DFT results

crystal	symmetry	system	method	maximum long-time d-shell magnetic moment in the paramagnetic phase [μB]	maximum equal-time d-shell moment [μB]
FeMnSi2Y	F222	ordered F222 structure	PBEsol+DMFT	1.920	2.564